With PBEsol, we obtain for Ba2SrSnHf4O12 in I4/mmm (remark: doubtful: it includes the strain energy of another functional's geometry) a formation energy of -3.1 eV atom⁻¹.

Calculations on ordered Ge0.25Si0.75 in Pmn2_1, no. 31 with PET-OMAD-S (machine-learned potential) yield a formation energy of 0.0 eV atom⁻¹.

With PBE, we obtain for B1 HfN a formation energy of -1.7 eV atom⁻¹. As measured, it has a formation enthalpy of -88.2 kcal/mol (B1, 298 K).

Calculations on a two-dimensional (2D) nanosheet of ordered SnSSe0.5Te0.5 in Cm, no. 8 (1 layer thick) with LDA yield a formation energy of -0.2 eV atom⁻¹.

Calculations on ordered As2SSeBr1.5Cl0.5 in Pm, no. 6 with LDA (remark: doubtful: it includes the strain energy of another functional's geometry) yield a formation energy of -0.5 eV atom⁻¹.

Calculations on C5 Hf1 Ta4 in R-3m, no. 166 with r²SCAN yield a formation energy of -0.8 eV atom⁻¹.

With PET-OMat-S (machine-learned potential), we obtain for Janus SnSSe (remark: doubtful: it includes the strain energy of another functional's geometry) a formation energy of -0.3 eV atom⁻¹.

With PBE, we obtain for HfZrZn in I4mm (remark: doubtful: it includes the strain energy of another functional's geometry) a formation energy of -0.2 eV atom⁻¹.

With LDA, we obtain for As1 Na3 S4 in I-43m, no. 217 (remark: doubtful: it includes the strain energy of another functional's geometry) a formation energy of -0.8 eV atom⁻¹.

Calculations on a sheet of Ge2BiSb3Te8 in Cm (1 layer) with r²SCAN+rVV10 (remark: doubtful: it includes the strain energy of another functional's geometry) yield a formation energy of -0.1 eV atom⁻¹.

With PBEsol, we obtain for C2 N3 Ti5 in C2/m, no. 12 a formation energy of -1.6 eV atom⁻¹.

Calculations on N6 Sc5 Y1 in P2/m, no. 10 with PBE yield a formation energy of -1.9 eV atom⁻¹.

With r²SCAN+rVV10, we obtain for ordered CdS0.5Se0.5 in R3m, no. 160 (remark: doubtful: it includes the strain energy of another functional's geometry) a formation energy of -0.7 eV atom⁻¹.

With LDA, we obtain for Mg1 N2 Si1 in R-3m, no. 166 (remark: doubtful: it includes the strain energy of another functional's geometry) a formation energy of -1.3 eV atom⁻¹.

With PET-MAD-S 1.6 (machine-learned potential), we obtain for a two-dimensional (2D) nanosheet of Hf2 I3 P3 in Pm, no. 6 (1 layer thick) (remark: doubtful: it includes the strain energy of another functional's geometry) a formation energy of -0.5 eV atom⁻¹.

Calculations on ordered ZnS0.8Se0.2 in R3m, no. 160 with PBE yield a formation energy of -0.8 eV atom⁻¹.

Calculations on Cd3ZnTe4 in P-43m with SevenNet-0 (machine-learned potential) yield a formation energy of -0.5 eV atom⁻¹.

With PBE, we obtain for a two-dimensional (2D) nanosheet of ordered GaTe0.5Se0.5 a formation energy of -0.5 eV atom⁻¹.

With LDA, we obtain for As2 Hf3 in C2/m, no. 12 (remark: doubtful: it includes the strain energy of another functional's geometry) a formation energy of -0.9 eV atom⁻¹.

With PBE, we obtain for C1 O2 in P6_222, no. 180 a formation energy of -0.6 eV atom⁻¹.

Calculations on Mg3 Sn1 in P6_3/mmc, no. 194 with PBEsol yield a formation energy of -0.1 eV atom⁻¹.

Calculations on Mg6AlB3S12 in Pm with PET-MAD-S 1.6 (machine-learned potential) yield a formation energy of -1.2 eV atom⁻¹.

Calculations on Mg1 O6 P1 V1 in Cm, no. 8 with LDA yield a formation energy of -2.7 eV atom⁻¹.

With PBEsol, we obtain for In2 La1 O6 Sc1 in R3, no. 146 a formation energy of -2.6 eV atom⁻¹.